* Hf2NiAl3 (R-3m), (11-20) face, non-spin-polarized: DFT-r2SCAN surface energy σ 2.1 J m-2
* Co23Rh24IrAs24 (Pm): DFT-r2SCAN bulk modulus B0 199 GPa